[r²SCAN+rVV10] Ra2TlBi2 (No. 71): enthalpy of formation = -0.75 eV per atom